Calculations on SrCaAl4Pt2Pb2 (Amm2) with SevenNet-0 (machine-learned potential) (remark: doubtful: it relaxed to a cell whose proportions differ from the given one's by over 8%) yield a heat of formation of -0.61 eV atom⁻¹.
With r²SCAN, we obtain for MgY2Zn (P4/mmm) a heat of formation of -0.26 eV atom⁻¹.
With PBEsol, we obtain for Ga3In2Bi5 (I-4m2) a heat of formation of 0.07 eV atom⁻¹.
Calculations on In2BNP2 (Cm) with PET-OMat-S (machine-learned potential) yield a heat of formation of -0.09 eV atom⁻¹.
Calculations on Cs2PdTe2 (Immm) with MS1 yield a heat of formation of -0.92 eV atom⁻¹.
Calculations on Sc4PTe4 (C2/m) with PET-MAD-S 1.6 (machine-learned potential) yield a heat of formation of -1.52 eV atom⁻¹.
With r²SCAN, we obtain for Ti2MoAl5 (Pmmm) a heat of formation of -0.39 eV atom⁻¹.
With PET-MAD-S 1.6 (machine-learned potential), we obtain for Ca2CuInS4 (I-42m) a heat of formation of -1.36 eV atom⁻¹.